Simulation summary

| formula | space group | case | theory | E_f [eV] |
|---|---|---|---|---|
| GdMoO4Cl | C2/m | neutral Mo vacancy, Mo-rich | r2SCAN | 11.65 |